Simulation summary

According to PBEsol, Ni4ReEr (space group F-43m, #216) (remark: doubtful) has a calculated electronic band gap of 0.00 eV.
According to PBE0, Cu2ZnTiS4 (space group I-4) has a calculated electronic band gap of 2.53 eV.
At the revPBE level, ordered Al0.5In0.5P0.5Sb0.5 (space group Pmm2, #25) shows a calculated electronic band gap of 0.35 eV.
According to WC, VWN2 (space group Pmm2, #25) has a calculated electronic band gap of 0.00 eV.
At the HSE06 level, carbon (space group R-3, #148) shows a calculated electronic band gap of 4.59 eV. In experiments on C (phase not stated), the band gap is 5.4 eV.
At the LDA level, CuLiS2 (space group Pnnm, #58) shows a calculated electronic band gap of 0.00 eV.
At the HSE06@PBE level, sinoite (disilicon dinitride oxide) (+1.2% biaxial strain parallel to (001)) shows a calculated electronic band gap of 6.34 eV.
At the GW (G₀W₀@PBEsol) level, MgCdBaTeO6 (space group F-43m, #216) shows a calculated electronic band gap of 1.25 eV.